Calculated properties

Compound  Case  Theory  Remark  Result
methylated a-SiO$_2$ (SiOCH model) with 2.8 Si-CH$_3$ and 1.4 OH per nm²  reaction [C2H3O2]* + Ru(chd)(CO)3 → [C2H3O2]Ru(chd)(CO)2* + CO (Ru(chd)(CO)3 = tricarbonyl(1,3-cyclohexadiene)ruthenium) at a full inhibitor layer of acetic acid (bound by AcOH + OH* → C2H3O2* + H2O; 0.7 per nm²), 1.45 nm² cell  optB88-vdW//r2SCAN+rVV10  not checked against measurements; an unconfirmed saddle; one patch of a glass that a learned potential made; the slab may have a lower form  transition-state energy relative to the separated reactants 1.05 eV; E$_a$ from the adsorbed state 1.82 eV
amorphous InGaZnO4 (cooled at 270 K/ps)  Zn atom (bonded to 3 O; to 4 O without the defect; 3.05 Å from the defect) at an O vacancy holding one H (charge +1; as H on metal; the missing O was bonded to 2 In and 2 Zn; nearest metals In at 1.9 Å, In at 2.4 Å, Zn at 2.8 Å, Zn at 2.8 Å and Zn at 3.0 Å)  r2SCAN meta-GGA  such values missed their lab check; a learned potential made the glass  ⁶⁷Zn quadrupole coupling C_Q (eQV_zz/h) 55.2 MHz; electric field gradient asymmetry parameter 0.68